{"compound": "HoLiSe2", "space_group": "#166", "method": "r²SCAN", "mean Bader atomic volume of lithium [Å^3]": 4.1, "mean Bader atomic volume of holmium [Å^3]": 15.7, "mean Bader atomic volume of selenium [Å^3]": 35.8}
{"compound": "Mn2TaV", "space_group": "#51", "method": "r²SCAN", "mean Bader atomic volume of tantalum [Å^3]": 14.8, "mean Bader atomic volume of vanadium [Å^3]": 11.0, "mean Bader atomic volume of manganese [Å^3]": 14.1}
{"compound": "Mg2Pd3Ga", "space_group": "Cmmm", "method": "r²SCAN", "mean Bader atomic volume of magnesium [Å^3]": 5.5, "mean Bader atomic volume of palladium [Å^3]": 22.5, "mean Bader atomic volume of gallium [Å^3]": 13.0}
{"compound": "C8H18N10S2", "space_group": "P-1", "method": "r2SCAN+rVV10", "mean Bader atomic volume of carbon [Å^3]": 9.2, "mean Bader atomic volume of hydrogen [Å^3]": 5.4, "mean Bader atomic volume of nitrogen [Å^3]": 13.6, "mean Bader atomic volume of sulfur [Å^3]": 17.4}
{"compound": "C3H9Cl3GaSb", "space_group": "#62", "method": "r2SCAN+rVV10", "mean Bader atomic volume of gallium [Å^3]": 12.7, "mean Bader atomic volume of antimony [Å^3]": 22.5, "mean Bader atomic volume of carbon [Å^3]": 13.8, "mean Bader atomic volume of hydrogen [Å^3]": 6.6, "mean Bader atomic volume of chlorine [Å^3]": 33.5}
{"compound": "CIn2NTi4", "space_group": "#164", "method": "r²SCAN", "mean Bader atomic volume of titanium [Å^3]": 10.3, "mean Bader atomic volume of indium [Å^3]": 25.4, "mean Bader atomic volume of carbon [Å^3]": 13.6, "mean Bader atomic volume of nitrogen [Å^3]": 12.1}
{"compound": "ErMo6S8", "space_group": "R-3", "method": "r²SCAN", "mean Bader atomic volume of erbium [Å^3]": 15.8, "mean Bader atomic volume of molybdenum [Å^3]": 13.2, "mean Bader atomic volume of sulfur [Å^3]": 22.0}
{"compound": "Ti8CN4", "space_group": "P-4m2", "method": "r²SCAN", "mean Bader atomic volume of titanium [Å^3]": 11.5, "mean Bader atomic volume of carbon [Å^3]": 13.4, "mean Bader atomic volume of nitrogen [Å^3]": 11.6}
{"compound": "CoCm2(SO4)2(TeO3)2", "space_group": "#2", "method": "r2SCAN+U", "mean Bader atomic volume of cobalt [Å^3]": 8.9, "average Bader volume of Cm [Å^3]": 16.9, "mean Bader atomic volume of tellurium [Å^3]": 19.7, "mean Bader atomic volume of sulfur [Å^3]": 3.5, "mean Bader atomic volume of oxygen [Å^3]": 15.1}
{"compound": "Ba2ClF7Ni2", "space_group": "#11", "method": "r2SCAN+U", "mean Bader atomic volume of barium [Å^3]": 23.4, "mean Bader atomic volume of nickel [Å^3]": 8.9, "mean Bader atomic volume of chlorine [Å^3]": 26.5, "mean Bader atomic volume of fluorine [Å^3]": 13.6}
{"compound": "C6H11N3O6", "space_group": "#2", "method": "r2SCAN+rVV10", "mean Bader atomic volume of carbon [Å^3]": 8.5, "mean Bader atomic volume of hydrogen [Å^3]": 4.4, "mean Bader atomic volume of oxygen [Å^3]": 16.4, "mean Bader atomic volume of nitrogen [Å^3]": 8.9}
{"compound": "CH3CsN2O", "space_group": "#19", "method": "r2SCAN+rVV10", "mean Bader atomic volume of cesium [Å^3]": 36.1, "mean Bader atomic volume of carbon [Å^3]": 4.3, "mean Bader atomic volume of oxygen [Å^3]": 17.0, "mean Bader atomic volume of nitrogen [Å^3]": 16.8, "mean Bader atomic volume of hydrogen [Å^3]": 2.9}
{"compound": "Ba2CoO6Ta", "space_group": "#71", "method": "r2SCAN+U", "mean Bader atomic volume of barium [Å^3]": 20.7, "mean Bader atomic volume of cobalt [Å^3]": 7.8, "mean Bader atomic volume of tantalum [Å^3]": 8.9, "mean Bader atomic volume of oxygen [Å^3]": 12.4}
{"compound": "Sc3PuS6", "space_group": "P21/m", "method": "r²SCAN", "mean Bader atomic volume of scandium [Å^3]": 10.2, "mean Bader atomic volume of plutonium [Å^3]": 19.3, "mean Bader atomic volume of sulfur [Å^3]": 26.0}
{"compound": "CaCuIn2", "space_group": "Cmcm", "method": "r²SCAN", "mean Bader atomic volume of calcium [Å^3]": 14.7, "mean Bader atomic volume of copper [Å^3]": 19.3, "mean Bader atomic volume of indium [Å^3]": 27.2}
{"compound": "β-pyrochlore O6Os2Rb", "method": "r²SCAN", "mean Bader atomic volume of rubidium [Å^3]": 28.4, "mean Bader atomic volume of osmium [Å^3]": 10.2, "mean Bader atomic volume of oxygen [Å^3]": 13.4}
{"compound": "Cd2F9Fr3K", "space_group": "#164", "method": "r²SCAN", "mean Bader atomic volume of francium [Å^3]": 37.0, "mean Bader atomic volume of potassium [Å^3]": 17.6, "mean Bader atomic volume of cadmium [Å^3]": 13.4, "mean Bader atomic volume of fluorine [Å^3]": 15.6}
{"compound": "MgTi2Zr", "space_group": "#99", "method": "r²SCAN", "mean Bader atomic volume of magnesium [Å^3]": 10.1, "mean Bader atomic volume of zirconium [Å^3]": 28.4, "mean Bader atomic volume of titanium [Å^3]": 20.8}
{"compound": "Mo2TaW", "space_group": "#71", "method": "r²SCAN", "mean Bader atomic volume of tantalum [Å^3]": 14.7, "mean Bader atomic volume of tungsten [Å^3]": 17.9, "mean Bader atomic volume of molybdenum [Å^3]": 16.1}
{"compound": "Al3CoNb3Si2", "space_group": "#189", "method": "r²SCAN", "mean Bader atomic volume of niobium [Å^3]": 15.3, "mean Bader atomic volume of cobalt [Å^3]": 22.5, "mean Bader atomic volume of aluminum [Å^3]": 6.8, "mean Bader atomic volume of silicon [Å^3]": 21.4}
{"compound": "Ti2Pd3Cu2", "space_group": "C2/m", "method": "r²SCAN", "mean Bader atomic volume of titanium [Å^3]": 9.9, "mean Bader atomic volume of palladium [Å^3]": 17.0, "mean Bader atomic volume of copper [Å^3]": 14.0}
{"compound": "O6RaSnSrZr", "space_group": "#216", "method": "r²SCAN", "mean Bader atomic volume of radium [Å^3]": 23.8, "mean Bader atomic volume of strontium [Å^3]": 17.6, "mean Bader atomic volume of zirconium [Å^3]": 9.8, "mean Bader atomic volume of tin [Å^3]": 9.6, "mean Bader atomic volume of oxygen [Å^3]": 13.8}
{"compound": "F13RbSb4", "space_group": "#87", "method": "r2SCAN+rVV10", "mean Bader atomic volume of rubidium [Å^3]": 22.4, "mean Bader atomic volume of antimony [Å^3]": 18.3, "mean Bader atomic volume of fluorine [Å^3]": 14.6}
{"compound": "C12F6I4", "space_group": "#18", "method": "r2SCAN+rVV10", "mean Bader atomic volume of carbon [Å^3]": 9.5, "mean Bader atomic volume of iodine [Å^3]": 44.7, "mean Bader atomic volume of fluorine [Å^3]": 15.2}